r²SCAN run on Si substituting for Ni at the coincidence interface of Si-terminated NiSi2(111) with Si-terminated 3C-SiC(111), 1.13 nm² per antisite atom, 9:13 surface unit cells, rotation angle 13.9°, misfit strains of 2.9% and 2.9% taken up by SiC (remark: this method missed its lab check; an idealized interface, with no sites tried inside the SiC; the conductor would break within itself first; includes a transfer of charge that parted faces wouldn't have) finished: per-antisite change in the ideal work of separation (Rice–Wang), SiC fracture surface, negative if embrittling = -1.17 eV, change in the ideal work of separation per unit area, antisite on the SiC fracture surface = -0.17 J/m^2
r²SCAN run on substitutional Sc on Al sites at the Al₃Sc(111)/TaN(0001) interface (WC-type TaN, Ta-terminated), 0.87 nm² per antisite atom, 1:4 surface unit cells, rotation angle 0°, misfit strains of -1.6% and -1.6% taken up by TaN (remark: this method missed its lab check; an idealized interface, with no sites tried inside the TaN; the host has moments that may be an artifact; the conductor would break within itself first) finished: per-antisite change in the ideal work of separation (Rice–Wang), Al₃Sc fracture surface, negative if embrittling = -0.82 eV, change in the ideal work of separation per unit area, antisite on the Al₃Sc fracture surface = -0.15 J/m^2
GGA-PBEsol run on atom of ruthenium replacing aluminum at the coincidence interface joining the (110) face of RuAl to the (0001) face of titanium, one antisite per 1.26 nm² of interface, 10:18 surface-cell match, rotation angle 5.3°, Ti under -2.2% and -4.2% in-plane strain (remark: the same calculation in r2SCAN missed its lab check; an idealized interface, with no sites tried inside the Ti; a lower structure may exist; a lower, rearranged form isn't counted; the conductor would break within itself first) finished: per-antisite change in the ideal work of separation (Rice–Wang), RuAl fracture surface, negative if embrittling = 0.74 eV
GGA-PBEsol run on tungsten on Si sites in the tetragonal WSi₂(110) / Ti-terminated TiN(111) coincidence interface, 0.71 nm² per antisite atom, 4:9 surface unit cells, rotation angle 0.2°, misfit strains of 1.2% and 0.4% taken up by TiN (remark: the same calculation in r2SCAN missed its lab check; an idealized interface, with no sites tried inside the TiN; the conductor would break within itself first) finished: per-antisite change in the ideal work of separation (Rice–Wang), TiN fracture surface, negative if embrittling = 3.03 eV
GGA-PBEsol run on substitutional Ni on Al sites at the NiAl(110)/TaN(0001) interface (WC-type TaN, Ta-terminated), 1.51 nm² per antisite atom, 13:20 surface unit cells, rotation angle 16.1°, misfit strains of 1.5% and -0.6% taken up by TaN (remark: the same calculation in r2SCAN missed its lab check; an idealized interface, with no sites tried inside the TaN; the conductor would break within itself first) finished: per-antisite change in the ideal work of separation (Rice–Wang), TaN fracture surface, negative if embrittling = 2.15 eV
r²SCAN run on NiSi (MnP-type), (111) twin boundary, Si on Ni site, 1 antisite/1.14 nm² (remark: not checked against measurements; the cut leaves faces that lie above the crystal's plain ones) finished: Rice-Wang change in cleavage energy per antisite atom, negative when the antisite atom embrittles, with the atom kept in the surface site it has on cleavage = -0.74 eV, change in the work of separation per area (antisite atom left where the cleavage finds it) = -0.10 J/m², free-surface segregation energy from a substitutional site in bulk NiSi (negative if bound) (antisite atom left where the cleavage finds it) = -2.05 eV
r²SCAN run on Sc substituting for Al at the coincidence interface of Al3Sc(111) with Si-terminated 3C-SiC(111), one antisite atom per 1.16 nm², matched at 4:13 surface cells, rotated by 13.9°, SiC strained by 4.1% and 4.1% (remark: this method missed its lab check; an idealized interface, with no sites tried inside the SiC; the conductor would break within itself first; includes a transfer of charge that parted faces wouldn't have) finished: per-antisite change in the ideal work of separation (Rice–Wang), SiC fracture surface, negative if embrittling = 0.80 eV, change in the ideal work of separation per unit area, antisite on the SiC fracture surface = 0.11 J/m^2
RPBE run on Cu at the Al site of the metastable Σ5 (310)[001] symmetric tilt boundary in θ-phase CuAl₂, 1 antisite/0.91 nm² (remark: not checked against measurements) finished: Rice-Wang change in cleavage energy per antisite atom, negative when the antisite atom embrittles, with the atom kept in the surface site it has on cleavage = 0.26 eV
RPBE run on silicon substituted for tungsten at the (114)[11̄0] symmetrical tilt grain boundary in C11b-structured WSi₂, 1 antisite/0.82 nm² (remark: not checked against measurements) finished: segregation energy at the free surface minus that at the interface per antisite atom (both negative if bound), for the most stable site on either fracture surface = -1.95 eV
RPBE run on Si substituting for Mo at the coincidence interface of tetragonal MoSi2(110) with Ti(0001), one antisite per 0.71 nm² of interface, 4:9 surface-cell match, rotation angle 0.1°, Ti under 2.8% and 2.5% in-plane strain (remark: the same calculation in r2SCAN missed its lab check; an idealized interface, with no sites tried inside the Ti; a lower, rearranged form isn't counted; the conductor would break within itself first) finished: per-antisite change in the ideal work of separation (Rice–Wang), MoSi₂ fracture surface, negative if embrittling = 0.16 eV
r²SCAN run on Ti substitution for Si at the (113) TB of C54 TiSi₂, one antisite atom per 0.72 nm², with a the shortest axis and c the longest (remark: not checked against measurements; the fracture surfaces are metastable) finished: segregation energy at the free surface minus that at the interface per antisite atom (both negative if bound), for the most stable site on either fracture surface = -0.42 eV, ΔW_sep, antisite at its most stable fracture-surface site (either surface), per unit area = -0.09 J/m^2, fracture-surface segregation energy of an antisite atom in TiSi₂, from a bulk substitutional site to its most stable site on either fracture surface, negative if bound = -2.25 eV
GGA-PBEsol run on Ni substituting for Si at the coincidence interface of Pnma NiSi(010) with Ta-terminated WC-type TaN(0001), one antisite atom per 1.42 nm², matched at 5:19 surface cells, rotated by 7.4°, TaN strained by 3.5% and -3% (remark: the same calculation in r2SCAN missed its lab check; an idealized interface, with no sites tried inside the TaN; the conductor would break within itself first) finished: per-antisite change in the ideal work of separation (Rice–Wang), TaN fracture surface, negative if embrittling = 0.96 eV
RPBE run on Si substituting for Co at the coincidence interface of B20 CoSi(001) with N-terminated TiN(111), one antisite atom per 1.15 nm², matched at 6:15 surface cells, rotated by 0°, TiN strained by 1.5% and -2.4% (remark: the same calculation in r2SCAN missed its lab check; an idealized interface, with no sites tried inside the TiN; the host has moments that may be an artifact; the interface was relaxed in a higher electronic state) finished: per-antisite change in the ideal work of separation (Rice–Wang), TiN fracture surface, negative if embrittling = -0.66 eV
RPBE run on Si substituting for Mo at the coincidence interface of tetragonal MoSi2(110) with β-Si3N4(0001), 0.53 nm² per antisite atom, 3:1 surface unit cells, rotation angle 29.9°, misfit strains of 3.1% and 2.8% taken up by Si₃N₄ (remark: the same calculation in r2SCAN missed its lab check; an idealized interface, with no sites tried inside the Si3N4; the two sides sheared, so it depends on the coverage; the fracture surfaces are metastable; includes a transfer of charge that parted faces wouldn't have) finished: per-antisite change in the ideal work of separation (Rice–Wang), Si₃N₄ fracture surface, negative if embrittling = 0.39 eV
GGA-PBEsol run on silicon substituted for molybdenum at the (112)[11̄0] symmetrical tilt grain boundary in C11b-structured MoSi₂, 1 antisite/0.82 nm² (remark: not checked against measurements) finished: segregation energy at the free surface minus that at the interface per antisite atom (both negative if bound), for the most stable site on either fracture surface = -1.87 eV
RPBE run on Ni substituting for Al at the Σ9 (221)[1-10] symmetric tilt grain boundary in CsCl-type NiAl, one antisite atom per 0.74 nm² (remark: not checked against measurements; the cut leaves faces that lie above the crystal's plain ones) finished: segregation energy at the free surface minus that at the interface per antisite atom (both negative if bound), for the most stable site on either fracture surface = 0.00 eV
GGA-PBEsol run on molybdenum on Si sites in the tetragonal MoSi₂(110) / N-terminated TiN(111) coincidence interface, 0.71 nm² per antisite atom, 4:9 surface unit cells, rotation angle 0.1°, misfit strains of 0.9% and 0.6% taken up by TiN (remark: the same calculation in r2SCAN missed its lab check; an idealized interface, with no sites tried inside the TiN; the fracture surfaces are metastable) finished: per-antisite change in the ideal work of separation (Rice–Wang), MoSi₂ fracture surface, negative if embrittling = -0.26 eV
RPBE run on Si substituting for Co at the coincidence interface of Si-terminated CoSi2(111) with bcc Ta(110), one antisite per 1.22 nm² of interface, 5:8 surface-cell match, rotation angle 24.7°, Ta under 0.5% and -1.5% in-plane strain (remark: the same calculation in r2SCAN missed its lab check; an idealized interface, with no sites tried inside the Ta; the conductor would break within itself first) finished: per-antisite change in the ideal work of separation (Rice–Wang), CoSi₂ fracture surface, negative if embrittling = -1.19 eV
r²SCAN run on Al substituting for Sc at the Σ11 (113)[1-10] symmetric tilt grain boundary in L12 Al3Sc, one antisite atom per 1.11 nm² (remark: not checked against measurements) finished: segregation energy at the free surface minus that at the interface per antisite atom (both negative if bound), for the most stable site on either fracture surface = -0.22 eV, ΔW_sep, antisite at its most stable fracture-surface site (either surface), per unit area = -0.03 J/m^2, fracture-surface segregation energy of an antisite atom in Al₃Sc, from a bulk substitutional site to its most stable site on either fracture surface, negative if bound = -1.23 eV
GGA-PBEsol run on Co substituting for Si at the coincidence interface of B20 CoSi(001) with Ti(0001), one antisite per 1.15 nm² of interface, 6:15 surface-cell match, rotation angle 0°, Ti under 3.4% and -0.5% in-plane strain (remark: the same calculation in r2SCAN missed its lab check; an idealized interface, with no sites tried inside the Ti; the partner has distorted; a lower structure may exist; the interface was relaxed in a higher electronic state; the conductor would break within itself first) finished: change in work of separation per antisite atom (Rice–Wang), antisite on the Ti fracture surface, negative for embrittlement = 1.52 eV
rev-vdW-DF2 run on Al substituting for Cu at the coincidence interface of Al-terminated θ-CuAl2(001) with two sheets of graphene, 1.08 nm² per antisite atom, surface-cell ratio 3:20, rotation angle 15°, 3.5% and -0.4% strain applied to graphene (remark: the same calculation in r2SCAN missed its lab check; an idealized interface, with no sites tried inside the graphene) finished: per-antisite change in the ideal work of separation (Rice–Wang), CuAl₂ fracture surface, negative if embrittling = 0.02 eV
r²SCAN run on Ru→Al substitution (Ru in place of Al) at the Σ3 (111)[11̄0] symmetric tilt GB in CsCl-structure RuAl, 1 antisite/0.62 nm² (remark: not checked against measurements; the fracture surfaces are metastable) finished: segregation energy at the free surface minus that at the interface per antisite atom (both negative if bound), for the most stable site on either fracture surface = -0.02 eV, ΔW_sep, antisite at its most stable fracture-surface site (either surface), per unit area = -0.01 J/m^2, fracture-surface segregation energy of an antisite atom in RuAl, from a bulk substitutional site to its most stable site on either fracture surface, negative if bound = -0.36 eV
GGA-PBEsol run on Ti substituting for Si at the metastable form of the coincidence interface of C54 TiSi2(001) with N-terminated wurtzite AlN(000-1), antisite coverage of one per 0.79 nm², surface unit cells matched 4:9, relative rotation 0.1°, 2.5% and 1.9% strain on AlN, a < b < c setting (remark: the same calculation in r2SCAN missed its lab check; an idealized interface, with no sites tried inside the AlN; the clean interface may be only metastable; the fracture surfaces are metastable; the conductor would break within itself first) finished: per-antisite change in the ideal work of separation (Rice–Wang), TiSi₂ fracture surface, negative if embrittling = 0.49 eV
r²SCAN run on Al→Ir substitution (Al in place of Ir) at the Σ3 (111)[11̄0] symmetric tilt GB in CsCl-structure IrAl, 1 antisite/0.62 nm² (remark: not checked against measurements; the fracture surfaces are metastable; the host has moments that may be an artifact) finished: segregation energy at the free surface minus that at the interface per antisite atom (both negative if bound), for the most stable site on either fracture surface = -1.44 eV, ΔW_sep, antisite at its most stable fracture-surface site (either surface), per unit area = -0.37 J/m^2, fracture-surface segregation energy of an antisite atom in IrAl, from a bulk substitutional site to its most stable site on either fracture surface, negative if bound = -3.22 eV